Calculated properties

Formula	Functional	Remark	Valence offset (film less substrate) [eV]	Conduction offset (film less substrate) [eV]
C2/c BiVO4(010) on I41/a CaMoO4(001)	r2SCAN+rVV10 with HSE06 band edges	-	0.929	-0.752
P42/mbc PdSe(001) on F-43m InP(100)	r2SCAN+rVV10 with HSE06 band edges	-	-0.0433	-0.517
monoclinic As2Te3 (001) covered by monoclinic Bi2Se3O10 (100)	r2SCAN+rVV10 with HSE06 band edges	-	-3.74	0.284
tetragonal Ga2AsP (100) [zincblende (110)] covered by tetragonal Cu2ZnSnSe4 (100)	r2SCAN+rVV10 with HSE06 band edges	-	-0.00986	-1.01
orthorhombic LaOS (110) covered by cubic ZrO2 (111)	r2SCAN+rVV10 with HSE06 band edges	-	-3.26	-0.781
cubic BP (110) covered by monoclinic Ag2SiS3 (001), lattice match 2	r2SCAN+rVV10 with HSE06 band edges	-	-0.709	-0.152
monoclinic Ga2O3 (100) covered by tetragonal AlInAs2 (001) [zincblende (100)]	r2SCAN+rVV10 with HSE06 band edges	-	3.27	0.504
cubic Cu3VS4 (100) covered by monoclinic BiO2 (100)	r2SCAN+rVV10 with HSE06 band edges	-	-1.29	-0.985
rhombohedral RbIO3 (11-20) covered by cubic C (110)	r2SCAN+rVV10 with HSE06 band edges	-	-0.131	1.59
cubic AlAs (110) covered by hexagonal LaSeF (10-10)	r2SCAN+rVV10 with HSE06 band edges	-	-0.915	-0.447
Fm-3m TbN(100) on P3121 Te(10-10)	r2SCAN+rVV10 with HSE06 band edges	4f levels left out	-0.0441	0.273
P4/nmm TmOI(001) on Fm-3m KF(100)	r2SCAN+rVV10 with HSE06 band edges	4f levels left out	1.57	-2.82
tetragonal CsAuCl3 (001) covered by trirutile MgSb2O6 (001)	r2SCAN+rVV10 with HSE06 band edges	-	-2.57	-0.135
cubic HgF2 (110) covered by cubic InSb (110)	r2SCAN+rVV10 with HSE06 band edges	-	2.77	0.500
trigonal AgScSe2 (0001) covered by orthorhombic K2Se3 (110), lattice match 2	r2SCAN+rVV10 with HSE06 band edges	-	-1.29	-1.16
tetragonal MgF2 (101) covered by orthorhombic InPO4 (010)	r2SCAN+rVV10 with HSE06 band edges	-	1.60	-3.50
anti-K2NiF4-type Ca4Bi2O (001) covered by orthorhombic Ca2Si (100)	r2SCAN+rVV10 with HSE06 band edges	-	-0.620	-0.867
cubic MgTe2 (100) covered by cubic BaSe (100)	r2SCAN+rVV10 with HSE06 band edges	-	0.453	1.38
trigonal SnS2 (0001) covered by wurtzite-stannite Cu2HgSiS4 (010)	r2SCAN+rVV10 with HSE06 band edges	-	1.33	0.692
tetragonal SnO2 (100) covered by high-temperature BaSiO3 (001), lattice match 2	r2SCAN+rVV10 with HSE06 band edges	-	-0.630	2.98
hexagonal WS2 (0001) covered by hexagonal InGaO3 (0001)	r2SCAN+rVV10 with HSE06 band edges	-	-3.93	-2.14
P-43m Cu3NbSe4(110) on P63/mmc MoSe2(0001)	r2SCAN+rVV10 with HSE06 band edges	-	0.475	1.22
tetragonal InGaAs2 (001) [zincblende (100)] covered by cubic PtP2 (100)	r2SCAN+rVV10 with HSE06 band edges	-	0.114	1.31
P-31m SrSb2O6(11-20) on P42/m La2Pd2O5(110)	r2SCAN+rVV10 with HSE06 band edges	-	-2.47	-0.472